First-principles data

potassium thioantimonite in R3m
functional: r2SCAN
density: 2.594 g/cm³
mean distance to the nearest neighbour: 2.739 Å
lattice constant a: 10.80 Å
lattice constant c: 6.378 Å
mean distance from the S site to its first shell of neighbours: 2.422 Å

Hf7 O4 Zr1 in Cm
functional: r2SCAN
density: 12.69 g/cm³
mean distance to the nearest neighbour: 2.261 Å
lattice constant a: 10.17 Å
lattice constant b: 6.328 Å
lattice constant c: 7.641 Å
β of the conventional cell: 131.6 °

Al2 O5 Sn1 in Cmcm
functional: r2SCAN
density: 4.794 g/cm³
mean distance to the nearest neighbour: 1.877 Å
lattice constant a: 3.637 Å
lattice constant b: 9.571 Å
lattice constant c: 10.06 Å
mean distance from the Sn site to its 6 nearest neighbours: 2.060 Å

W6AlGa2C3 in Cm
functional: r2SCAN
density: 13.89 g/cm³
mean distance to the nearest neighbour: 2.290 Å
β of the conventional cell: 103.7 °
mean distance from Ga to its 12 nearest neighbours: 2.846 Å
mean distance from Al to its 12 nearest neighbours: 2.848 Å